Computed values

Crystal; Space group; System; Functional; Result
tetragonal CuSn3O4; I4mm; 2D sheet, number of layers: 1; rev-vdW-DF2; "mean distance to the nearest neighbour 2.058 Å; height between the outermost atoms 2.416 Å; lattice constant a 5.385 Å"
monoclinic CSi7(010) slab; Cm; 5.4 Å slab; GGA-PBEsol; "mean distance to the nearest neighbour 2.086 Å; distance between the film's outermost nuclei 4.548 Å; shortest distance between two atoms 1.782 Å"